Computed values

VPt (No. 129), on the lattice of VNi / r2SCAN / density of states within about 0.2 eV of the Fermi level: 0.679 states/eV per atom / mean Fermi velocity: 3.803 10⁵ m/s
HfZrB2 (P4/mmm) / TPSS / density of states within about 0.2 eV of the Fermi level: 0.570 states/eV per atom / mean Fermi velocity: 6.543 10⁵ m/s
VCu (P4/mmm) / r2SCAN / density of states within about 0.2 eV of the Fermi level: 1.176 states/eV per atom / mean Fermi velocity: 3.824 10⁵ m/s
VTe3 (No. 63) / rev-vdW-DF2 / density of states within about 0.2 eV of the Fermi level: 0.532 states/eV per atom
HfCuSn (No. 189) / r2SCAN (remark: doubtful: the k-mesh, or the interpolation on it, may be too coarse) / density of states within about 0.2 eV of the Fermi level: 0.422 states/eV per atom
MnFe5CoNi (Immm) / r2SCAN / density of states within about 0.2 eV of the Fermi level: 0.569 states/eV per atom / spin polarisation near the Fermi level: -40.65 % / largest spin moment on one atom: 2.800 μB
NbAu2Co (No. 123) / vdW-DF-cx / density of states within about 0.2 eV of the Fermi level: 1.606 states/eV per atom / mean Fermi velocity: 1.912 10⁵ m/s / spin polarisation near the Fermi level: 21.45 % / largest spin moment on one atom: 0.767 μB
Au3InBi (No. 156), +1% biaxial strain in the (0001) plane / WC / density of states within about 0.2 eV of the Fermi level: 0.365 states/eV per atom / mean in-plane stress, positive in tension: 1.234 GPa